DFT results

Formula, Symmetry, System, Method, Computed lowest direct band-gap energy E_dir [eV]
monoclinic Ga₆PAs₅(100) surface, "C2, #5", 6.0 Å thick film, HSE12, 1.141
tetragonal Rb₂PdH₂(001) surface, "I4/mmm, #139", 19.0 Å thick film, HSE06, 2.002
monoclinic Pb₅STe₄(010) surface, "C2/m, #12", 6.7 Å thick film, HSE06, 0.601
monoclinic Bi₄Sb₂Se₄Te₅, "Cm, #8", "isolated sheet, number of layers: 1", HSEsol, 1.393